{"compound": "Al2Si2O7", "space_group": "C2/m", "method": "r²SCAN+SOC", "spin splitting of the valence band [meV]": 0.00, "valence-band spin-splitting strength αv [eV Å]": 0.00, "CB spin splitting [meV]": 0.00, "CB spin-splitting coefficient α [eV Å]": 0.00}
{"compound": "NiAuF5", "space_group": "C2/c, monoclinic", "method": "r²SCAN+U", "electric field gradient Vzz at Ni [×10²¹ V/m²]": -5.99, "asymmetry parameter of the electric field gradient at Ni": 0.83, "Ni NQCC (absolute value) [MHz]": 23.5, "highest ν_NQR(Ni) [MHz]": 13.0}
{"compound": "Sc2RuSnC", "space_group": "P4/mmm, tetragonal", "method": "r²SCAN", "resistivity–mean free path product along the worst axis [×10⁻¹⁶ Ω m²]": 13.1}
{"compound": "Ca5Pt3", "space_group": "P63/mcm", "method": "r²SCAN", "unscreened plasma frequency [eV]": 2.70, "Fermi velocity vF (rms) [×10⁵ m/s]": 4.98, "electrical resistivity times electron MFP [×10⁻¹⁶ Ω m²]": 35.8, "minimum plasma frequency [eV]": 1.79, "maximum plasma frequency [eV]": 3.94, "electrical resistivity times electron mean free path (ρ·λ) for transport along the best axis [×10⁻¹⁶ Ω m²]": 17.8}
{"compound": "LaAlGe", "space_group": "I41md, tetragonal", "method": "r²SCAN", "L* (CIELAB colour)": 72, "redness (a*)": 4, "color parameter b*": 1, "C*ab": 4}
{"compound": "UWB4", "space_group": "Pbam, orthorhombic", "method": "r²SCAN", "atomic volume [Å^3/atom]": 10.6}
{"compound": "BaBiAs2", "space_group": "C2/m, monoclinic", "method": "r²SCAN+rVV10", "elastic stiffness constant C46 [GPa]": 2.8}
{"compound": "MgAg5Al2", "space_group": "I4/mmm, tetragonal", "method": "r²SCAN", "distance between nearest silver atoms [Å]": 2.79, "minimum silver–aluminum bond distance d_min [Å]": 2.79, "minimum magnesium–silver bond distance d_min [Å]": 2.79}
{"compound": "Pt12In3Sb", "space_group": "P4/mmm, tetragonal", "method": "r²SCAN", "ΔHf [eV/atom]": -0.39}
{"compound": "Mn2RuSe4", "space_group": "C2/m", "method": "r²SCAN", "DOS at the Fermi level [per eV per atom]": 0.33}
{"compound": "CsGdMnSe3", "space_group": "Cmcm", "method": "r²SCAN+rVV10", "elastic stiffness constant C11 [GPa]": 61.4, "elastic stiffness constant C12 [GPa]": 15.6, "elastic stiffness constant C13 [GPa]": 12.2, "elastic stiffness constant C22 [GPa]": 35.5, "elastic stiffness constant C23 [GPa]": 11.2, "elastic stiffness constant C33 [GPa]": 80.1}
{"compound": "Mn3Cr3O8", "space_group": "C2/m, monoclinic", "method": "r²SCAN+U", "net magnetization [μB/atom]": 0.00}